atomic Cl adsorbed on α-cristobalite SiO2(101) with 4.9 Si-CH3 per nm² (coverage 0.61 per nm², reacted: on 1 Si, CH3 came loose from the slab, and in the surface 1 Si-C bond opened) was studied in rev-vdW-DF2//r²SCAN+rVV10 (remark: not checked against measurements; other products may be lower), where its reactive adsorption energy from the gas (negative if exothermic) equals -1.02 eV.